First-principles data

Q: What does RPBE give for the (10-12) face of InRuLaH2 (P6_3/mmc)?
A: The RPBE molecular adsorption energy of N2 is -0.67 eV.